DFT results

| crystal | case | theory | remark | dissociation energy (T = 0 K) [eV] |
|---|---|---|---|---|
| breakup of the free SiCl2(OSiH3)⁻ ion into separated SiCl2 and SiH3O⁻ fragments | - | ωB97M-V//ωB97X-D3(BJ) | not checked against measurements | 3.24 |
| gas-phase dissociation AsH2Et⁺ → AsHEt⁺ + H | - | ωB97M-V//ωB97X-D3(BJ) | not checked against measurements | 2.16 |
| neutral loss of TiH3 from rearranged gaseous TiH4⁺ yielding H⁺ | - | ωB97M-V//ωB97X-D3(BJ) | not checked against measurements; unsure, as CCSD(T) disagrees; spin-contaminated | 8.43 |
| the gas-phase dissociation TiClBr3⁺ → TiClBr2⁺ + Br | - | ωB97M-V//ωB97X-D3(BJ) | not checked against measurements | 1.48 |
| gas-phase dissociation Zn(CH2tBu)Cl⁺ → ZnCl + CH2tBu⁺ (rearranged) | - | ωB97M-V//ωB97X-D3(BJ) | not checked against measurements | 0.22 |
| dissociation of gaseous B2Cl4⁺ into BCl2BCl and Cl⁺ | parent molecule: diboron tetrachloride | ωB97M-V//ωB97X-D3(BJ) | not checked against measurements | 7.80 |
| gas-phase dissociation SiMe2(NEtMe)⁺ → SiMe2⁺ + NEtMe | - | ωB97M-V//ωB97X-D3(BJ) | not checked against measurements | 5.23 |
| the gas-phase dissociation c-C4H2F4⁺ (rearranged) → C4HF4 (SMILES FC1(F)[C]=CC1(F)F) + H⁺ | parent molecule: 3,3,4,4-tetrafluorocyclobutene | ωB97M-V//ωB97X-D3(BJ) | not checked against measurements | 8.05 |
| the gas-phase dissociation IrBr(CO)⁺ → IrBr + CO⁺ | - | ωB97M-V//ωB97X-D3(BJ) | not checked against measurements | 7.50 |
| gas-phase dissociation GeMe(OMe)⁻ → Ge(OMe) + CH3⁻ | - | ωB97M-V//ωB97X-D3(BJ) | not checked against measurements | 3.07 |
| the gas-phase dissociation SiHFBr⁻ → SiHBr + F⁻ | - | ωB97M-V//ωB97X-D3(BJ) | not checked against measurements | 3.91 |
| gas-phase dissociation HfCl3(OEt)⁻ → HfCl2(OEt)⁻ + Cl | - | ωB97M-V//ωB97X-D3(BJ) | not checked against measurements | 4.99 |
| the gas-phase dissociation ZnMeEt⁺ → ZnEt⁺ + CH3 | - | ωB97M-V//ωB97X-D3(BJ) | not checked against measurements | 1.62 |
| unimolecular decomposition of the isolated Pb(OH)3 cation to Pb(OH)2 + OH⁺ | - | ωB97M-V//ωB97X-D3(BJ) | not checked against measurements | 5.16 |
| gas-phase dissociation In(C5Me5)⁺ → In⁺ + C5Me5 | - | ωB97M-V//ωB97X-D3(BJ) | not checked against measurements | 1.72 |
| gas-phase dissociation AlMe3(py)⁻ → AlMe2(py)⁻ + CH3 | py: pyridine | ωB97M-V//ωB97X-D3(BJ) | not checked against measurements; a ground state's spin is unsure; spin-contaminated | 3.68 |
| gas-phase dissociation YMeCl2⁺ → YMeCl⁺ + Cl | - | ωB97M-V//ωB97X-D3(BJ) | not checked against measurements | 2.88 |
| fragmentation of gaseous IrCl3(OH)⁺ to IrCl2(OH)⁺ and a neutral Cl atom | - | ωB97M-V//ωB97X-D3(BJ) | not checked against measurements | 2.08 |
| the gas-phase dissociation CrO(OH)⁻ → CrO + OH⁻ | - | ωB97M-V//ωB97X-D3(BJ) | not checked against measurements | 4.01 |
| gas-phase dissociation RuMeCl2⁺ → RuCl2⁺ + CH3 | - | ωB97M-V//ωB97X-D3(BJ) | not checked against measurements; a ground state's spin is unsure | 2.40 |
| gas-phase dissociation ZrCp(NH2)⁺ → Zr(NH2)⁺ + Cp | - | ωB97M-V//ωB97X-D3(BJ) | not checked against measurements | 4.90 |
| gas-phase dissociation AlMe3(SMe2)⁻ (in loosely held pieces) → AlMe2(SMe2)⁻ + CH3 | - | ωB97M-V//ωB97X-D3(BJ) | not checked against measurements; a ground state's spin is unsure | 3.53 |
| gas-phase dissociation SiH(NHtBu)2⁺ → Si(NHtBu)2 + H⁺ | - | ωB97M-V//ωB97X-D3(BJ) | not checked against measurements | 9.94 |
| gas-phase dissociation RhCp(C2H4)(CO)⁻ → Rh(C2H4)(CO)⁻ + Cp | - | ωB97M-V//ωB97X-D3(BJ) | not checked against measurements | 2.27 |